DFT results

formula	symmetry	system	method	remark	result
SiO2 film on the Si(110) substrate in model 2	-	O atom (bonded to 2 Si at 1.61 to 1.68 Å with an angle of 152°; 3.5 Å from the defect's centre; at the interface) at a Si dangling bond (backed by three Si, a centre of the Pb family) (charge -1; 0.9 Å into the Si from the interface) in a stack	HSE06 ΔSCF	atoms' shifts narrowly missed their lab check; one small model of the interface	O 1s core-level shift relative to the same atom in the defect-free structure -0.56 eV
β-Ga2O3	-	substitutional Li impurity at the Ga site, Ga site, CN = 6 (O), d_avg = 2.00 Å, M = 1 μB (q = -1), 0 μB (q = -2), metastable at q = -1	HSE06	-	ΔQ (-1/-2) 2.12 amu^½ Å; ΔR_max between charge states -1 and -2 0.22 angstrom
the aqueous conversion of [WOF2(OH)(H2O)2] (distorted octahedral, doublet) to [WOF2(OH)(H2O)] (trigonal bipyramidal, doublet)	-	balanced by liquid water	PBE0-D3(BJ)/SMD//B3LYP-D4 with no outer waters	not checked against measurements	ΔG° at 25 °C 1.8 kJ/mol
an N vacancy with added O near the interface of Si3N4 on Si(001)	-	0.1 Å into the Si from interface 1	HISS	one site in one model; not checked against measurements	ΔE_rxn for passivation (ref. molecular O2, EF at Si midgap, neg. = exothermic) -5.83 eV; passivation reaction energy (negative if exothermic) from H2O, releasing H2 (Fermi level at mid-gap of Si) -3.07 eV
wurtzite AlN co-doped with 12.5% Mg and 12.5% Hf on the cation sublattice, with the dopants restricted to every other basal plane	-	unstrained Al36Mg6Hf6N48 supercell	LDA	not checked against measurements	unit-cell parameter a 3.176 angstrom; c-axis length 5.019 angstrom
wurtzite AlN with Lu on 16.7% of the cation sites	-	(0001) film at 0% biaxial strain, one quasi-random Al40Lu8N48 cell	r2SCAN	not checked against measurements	stiffened longitudinal acoustic velocity along c 8.20 km s⁻¹
cubic PdAl	P213	vacancy on the Al sublattice	RPBE + dilute-defect thermodynamics with r²SCAN vibrations	the same calculation in r2SCAN missed its lab check on diffusion in compounds	lg cd at thermal equilibrium, 400 °C, stoichiometric material, cd per lattice site -11.2; log10 of the equilibrium defect site fraction (per lattice site) at 400 °C, 0.2 at.% Al excess -14.8; log10 of the equilibrium defect site fraction (per lattice site) at 400 °C, 0.2 at.% Pd excess -7.7
B-doped layered hexagonal AlN (8.33% of cation sites, layers held flat)	-	fully relaxed, single Al44B4N48 SQS	r²SCAN+rVV10	not checked against measurements	unit-cell parameter a 3.203 angstrom; c-axis length 4.285 angstrom
3C-SiC	F-43m	Se on C's site, charge +1, 1 unpaired electron, no free-carrier scattering, 1e20 defects/cm³	HSE06 (partly with r²SCAN force constants) + T-matrix and Boltzmann transport	the same calculation in r2SCAN missed its lab check on dopants that give free carriers; leaves out scattering by the defect's spin or reorientation	average mass-only phonon-defect scattering rate at 2 THz 0.44 ns⁻¹; average mass-only phonon-defect scattering rate at 3 THz 3.0 ns⁻¹; average mass-only phonon-defect scattering rate at 4 THz 15 ns⁻¹; average mass-only phonon-defect scattering rate at 6 THz 240 ns⁻¹; average mass-only phonon-defect scattering rate at 8 THz 110 ns⁻¹; average mass-only phonon-defect scattering rate at 12 THz 60 ns⁻¹
reaction SiH2(OH)-SiH2SiH3 + HF2⁻ (Si-Si cleavage, aqueous, Si cluster model)	-	3 additional explicit water molecules, 1 M etchant, associative mechanism	DLPNO-CCSD(T)/CBS//B3LYP-D4 plus ωB97M-V/SMD solvation	this method missed its lab check; the change with temperature is unreliable	log10 of the Eyring rate constant per bond (s⁻¹) at 80 °C and 1 M etchant 2.1
amorphous oxide with a metal composition of In:Ga:Zn = 1:3:6	-	O atom (bonded to 4 Zn; 3.33 Å from the defect) at interstitial H (charge +1; as a hydroxyl; nearest metals Zn at 2.4 Å, Zn at 2.5 Å, Zn at 2.5 Å, Zn at 2.6 Å and Ga at 2.8 Å)	LAK on r²SCAN geometries	such values missed their lab check; a learned potential made the glass	¹⁷O QCC (C_Q) 1.72 MHz
a-SiO2 (4.1 OH/nm²)	-	band of the O-H stretch of hydrogen-bonded OH bonded to Si (the highest in wavenumber of 3 such; one mode per cell) at the reacting site before the step O-H* + SiMe3Cl → O-SiMe3* + HCl, slab model with a cell area of 1.5 nm²	r²SCAN+rVV10	such values missed their lab check in r2SCAN+rVV10; one small patch, and a learned potential made the glass	band position (harmonic approximation) 3676 cm-1; vibrational wavenumber in the harmonic approximation with hydrogen exchanged for deuterium 2680 cm-1